Calculated properties

Calculations on Hf(OMe)4 adsorbed on bare Cu(111) (coverage 1.14 per nm², intact) with r²SCAN+rVV10 yield a minimum Hf-Cu distance between adsorbate Hf and surface Cu of 2.81 angstrom, a minimum O-Cu distance between adsorbate O and surface Cu of 2.02 angstrom, a maximum adsorption-induced Hf–O bond length change of 0.142 angstrom and a maximum adsorption-induced C–O bond length change of 0.028 angstrom.